Simulation summary

compound; symmetry; measured; functional; result
SiP4SeCl2; P-1; -; r2SCAN+rVV10; "density 2.54 g/cm³; energy above competing phases 28 meV/atom; cohesive energy 3.58 eV/atom"
HfGeTe4; Pm; HfGeTe4 (orthorhombic, Cmc21): density 7.35 g/cm³ (113 K, X-ray density); rev-vdW-DF2; "density 6.71 g/cm³; energy above competing phases 17 meV/atom"
Sc3HfRh4SbTe3; P-42m; -; r2SCAN+rVV10; "density 8.33 g/cm³; energy above competing phases 17 meV/atom; cohesive energy 5.54 eV/atom"
TmNbO4; C2/c; -; r2SCAN meta-GGA; density 7.61 g/cm³
In2Ti5O12; C2/m; -; r2SCAN meta-GGA; "density 4.55 g/cm³; energy above competing phases 66 meV/atom"
Ca2LaTaO6; P-1; -; r2SCAN meta-GGA; "density 6.03 g/cm³; energy above competing phases 7 meV/atom; cohesive energy 6.76 eV/atom"
Cs2AgNbSe4; Fddd; -; r2SCAN+rVV10; "density 4.71 g/cm³; energy above competing phases -24 meV/atom; cohesive energy 3.91 eV/atom"
Ba5SrFe4Ga2Si3O21; P2; -; r2SCAN+U; density 4.64 g/cm³
BaCa2Sn3Te3O18; P312; -; r2SCAN meta-GGA; "density 5.38 g/cm³; energy above competing phases 0 meV/atom; cohesive energy 4.68 eV/atom"
Ra2SiO4; C2/m; -; r2SCAN meta-GGA; "density 7.37 g/cm³; energy above competing phases 71 meV/atom; cohesive energy 5.80 eV/atom"
NdBiBr; P4/nmm; -; r2SCAN+rVV10; "density 7.82 g/cm³; energy above competing phases 233 meV/atom; states at Fermi level 0.42 per eV per atom"
RuGa3; P42/mnm; -; r2SCAN meta-GGA; "density 7.34 g/cm³; energy above competing phases -69 meV/atom; cohesive energy 4.10 eV/atom"
Zn2Ni3O8; C2/m; -; r2SCAN+U; "density 5.73 g/cm³; energy above competing phases 81 meV/atom"
Hf3Zr4GeO16; P1; -; HSE06 hybrid DFT; "density 7.42 g/cm³; energy above competing phases 36 meV/atom"
CaNbN2; R-3m; -; r2SCAN meta-GGA; "density 5.53 g/cm³; energy above competing phases 19 meV/atom; cohesive energy 5.90 eV/atom; states at Fermi level 0.41 per eV per atom"
NaAgCo2O4; P-3m1; -; r2SCAN+U; "density 6.42 g/cm³; energy above competing phases 0 meV/atom"